Computed values

With LC-ωPBE, we obtain for LaAl4AgS8 in R3m a volume of 20 Å³/atom.
With PBEsol, we obtain for SrCaHgP2 in Cmc21 a lowest optical phonon at the zone centre (negative if imaginary) of 55.43 cm⁻¹, a mean lattice thermal conductivity at 300 K of 1.821 W/(m K) and a mean lattice thermal conductivity at 300 K with a single isotope of each element of 1.828 W/(m K).
With PBEsol, we obtain for MgCdZn2Te4 in P3m1 an elastic constant C13 of 27.45 GPa, an elastic constant C33 of 81.62 GPa, an elastic constant C44 of 13.30 GPa, a Poisson's ratio (Hill average) of 0.331, a longitudinal speed of sound in a polycrystal of 3.518 km/s and a transverse speed of sound in a polycrystal of 1.770 km/s.
With HSE06, we obtain for Cu2S in Pn-3m a lowest optical phonon at the zone centre (negative if imaginary) of 39.30 cm⁻¹.